zincblende Ge0.5Si0.5, H_i, ordered model, charge +1 by HSE06 → distance from H to Si (the nearest Si) 1.56 Å, distance from H to Ge (the nearest Ge) 1.68 Å, distance from H to Ge (the 2nd to 4th nearest Ge) 3.09 Å, distance from H to Si (the 2nd to 4th nearest Si) 3.14 Å